[HSE06@PBE] Ga3B4As7 (Cm) (remark: doubtful): calculated HOMO-LUMO energy gap ΔEHL = 0.999 eV
[PBEsol] BSbO4 (I-4), neutral B vacancy, 24-atom cell: calculated HOMO-LUMO energy gap ΔEHL = 0.000 eV
[HSE06] Cd2Zn3Se3Te2 (Cm), bismuth replacing selenium (next to 4 Zn), substitution level 1/9 (remark: doubtful: the step to a band edge, which was taken from another method's bands, may not hold here): calculated HOMO-LUMO energy gap ΔEHL = 0.050 eV
[PBE+D3(BJ)] PbSi5C6 (Pm), neutral carbon monovacancy (site 1 of 6), periodic cell with 24 atoms: calculated HOMO-LUMO energy gap ΔEHL = 0.000 eV
[HSEsol] HfZrSe4 (P-3m1), niobium replacing hafnium, 1-in-4 doping, with +1.5% equibiaxial strain parallel to (0001): calculated HOMO-LUMO energy gap ΔEHL = 0.000 eV, total spin magnetic moment of the cell = 1.005 μB, maximum atom-resolved spin moment = 0.645 μB
[PBE] Bi3As5 (R3m), germanium replacing arsenic (next to 3 Bi), 20% Ge doping: calculated HOMO-LUMO energy gap ΔEHL = 0.000 eV
[PBE] InGaAl2SbAs3 (Pm): calculated HOMO-LUMO energy gap ΔEHL = 0.020 eV
[r²SCAN] NbP (I41md), neutral interstitial hydrogen, periodic cell with 36 atoms: calculated HOMO-LUMO energy gap ΔEHL = 0.000 eV
[RPBE] Pb3CdTe4 (R-3m), indium replacing cadmium, substitution level 1/4: calculated HOMO-LUMO energy gap ΔEHL = 0.000 eV
[r²SCAN] Sn2Si4C3Ge3 (P3m1), gallium replacing tin (4-fold site), substitution level 1/6: calculated HOMO-LUMO energy gap ΔEHL = 0.000 eV
[r²SCAN] hexagonal WSi2 (P6222): calculated HOMO-LUMO energy gap ΔEHL = 0.123 eV
[HSEsol] Mg3S2Se (P3m1), gold replacing magnesium (next to 3 S and 1 Se), substitution level 1/12: calculated HOMO-LUMO energy gap ΔEHL = 0.000 eV
[HSE06@PBE] calcite-type GaBO3, nitrogen replacing oxygen, 4.17% N doping: calculated HOMO-LUMO energy gap ΔEHL = 3.510 eV, total spin magnetic moment of the cell = 1 μB, maximum atom-resolved spin moment = 0.295 μB
[PBE] InGaP2 (P3m1), neutral interstitial phosphorus, periodic cell with 36 atoms (remark: doubtful: the moment doesn't fit the electron count, so bands are partly filled on this k-mesh): calculated HOMO-LUMO energy gap ΔEHL = 0.000 eV
[HSE06] VBrCl (Cm), neutral bromine monovacancy, periodic cell with 36 atoms: calculated HOMO-LUMO energy gap ΔEHL = 2.076 eV, total spin magnetic moment of the cell = 1 μB, maximum atom-resolved spin moment = 2.538 μB
[PBE] PbSnSSe (Pmm2), neutral Pb vacancy, 32-atom cell: calculated HOMO-LUMO energy gap ΔEHL = 0.000 eV